Computed values

| compound | space group | case | functional | remark | result |
|---|---|---|---|---|---|
| BaAuAl2Ge | I4mm | (100) surface, 8.9 Å film | r²SCAN | - | surface energy 0.89 J/m2 |
| ordered MoSe₀.₅Te₁.₅ | C2/m, #12 | ultrathin sheet, 2L | vdW-DF-C09 | - | cleavage energy 0.42 J/m2 |
| Y₂SbTe | R3̄m, #166 | - | r²SCAN | - | volume 29.7 Å³/atom |
| Cs₂IrCl₄Br₂ | I4/mmm, #139 | (100) face, t_film = 11.1 Å | r²SCAN | - | mean distance to the nearest neighbour 2.651 Å; distance between the film's outermost nuclei 10.77 Å; shortest distance between two atoms 2.331 Å |
| RuCoCu | P-3m1 | (10-10) surface, 8.9 Å film | SevenNet-0 (machine-learned potential) | - | surface energy 2.14 J/m2 |
| Ti₂In | P6₃/mmc, #194 | neutral Oᵢ defect, supercell size: 36 atoms | BEEF-vdW | - | density of states within about 0.4 eV of the Fermi level 1.210 states/eV per atom |
| W₂Mo₄AlGa | Pmmm, #47 | - | PBEsol | - | formation energy -0.16 eV/atom |
| Ge11Si | C2 | Sn substituting for Si, 1 in 4 | CAM-B3LYP | - | calculated widest gap near the Fermi level 2.921 eV; calculated gap between filled and empty levels 2.921 eV |
| TaAuZn₂ | Cmmm, #65 | - | r²SCAN+rVV10 | - | volume 15.5 Å³/atom |
| ordered PtSe₁.₅S₀.₅ | P3̄m1, #164 | - | r²SCAN+D3(BJ) | - | density of states within about 0.4 eV of the Fermi level 0.147 states/eV per atom; energy of mixing from PtS2 and PtSe2 in the P-3m1 structure 4.390 meV/atom |
| L1₁-ordered PtCu | - | Pb_Cu defect, on 1 of 16 sublattice sites | r²SCAN | - | density of states within about 0.4 eV of the Fermi level 0.474 states/eV per atom |
| In3BiTe4 | I4/mmm | neutral Bi-on-In antisite (site 2 of 2), 32-atom cell, from the pure elements | vdW-DF2 | doubtful: it includes the strain energy of another functional's geometry | formation energy 0.59 eV |
| Mn₆BSiGe | P6̄, #174 | - | r²SCAN | - | density 6.571 g/cm³; mean distance to the nearest neighbour 2.353 Å; lattice constant a 6.427 Å; lattice constant c 3.116 Å; mean distance from Ge to its 9 nearest neighbours 2.538 Å; mean distance from Si to its 9 nearest neighbours 2.489 Å |
| Ti₂Sn | I4/mmm, #139 | (001) face, t_film = 4.5 Å | PBEsol | - | work function 3.42 eV |
| Rb₂PoBr₆ | I4/m, #87 | neutral v_Br defect (3-fold site), supercell size: 36 atoms | HSE06 | - | calculated gap between filled and empty levels 1.463 eV; net spin moment of the cell 1 μB; largest spin moment on one atom 0.379 μB |
| ScV₂Ga₄ | I4/mmm, #139 | (101) face, t_film = 4.0 Å | LDA | doubtful: it includes the strain energy of another functional's geometry | surface energy 1.71 J/m2 |
| Ta4Mo3 | R-3m | Ti substituting for Ta (site 1 of 2), 1 in 16 | PBEsol | - | substitution energy 0.20 eV |
| MgZn2WN4 | I-42m | (100) surface, 11.7 Å film | HSE06 | - | surface energy 2.26 J/m2 |
| TiMo₃S₅Se₃ | Cm, #8 | neutral Se_S defect (site 2 of 5), supercell size: 24 atoms | LDA | - | density of states within about 0.4 eV of the Fermi level 0.322 states/eV per atom |
| ZrI2 | - | Br substituting for I (site 1 of 2) in a sheet, 1 in 24 | r²SCAN | - | ionization energy 4.31 eV |
| KMnSb | P4/nmm, #129 | (100) face, t_film = 9.1 Å | MACE-MPA-0 (machine-learned potential) | not the ground state | surface energy 0.41 J/m2 |
| Y₆ZnGeN₈ | P4̄2m, #111 | neutral Yᵢ defect, supercell size: 32 atoms | PBEsol | doubtful | net spin moment of the cell 1 μB |
| Ti₂TaW₂Mo₄ | C2/m, #12 | (100) face, t_film = 12.7 Å | LDA | doubtful: it includes the strain energy of another functional's geometry | surface energy 3.59 J/m2 |
| Sn₅Ge₇ | Cm, #8 | Sb_Sn defect (site 2 of 5), on 1 of 10 sublattice sites | r²SCAN | - | lattice constant a 22.08 Å; lattice constant b 4.327 Å; lattice constant c 7.012 Å; mean distance from the doped site to its 4 nearest neighbours 2.778 Å; change in volume per atom 0.586 % |